With r2SCAN+rVV10, we obtain for cubic AlSb(100) covered by cubic LaPd3(100), coincidence cell 2 a shortest distance across of 2.51 Å and an interface dipole of -0.158 eV. Calculations on B2 TiRe(110) covered by cubic Ba3SnO(110) with r2SCAN+rVV10 yield a work of separation of 1.25 J/m², a shortest distance across of 2.87 Å and a contact potential of -2.98 eV.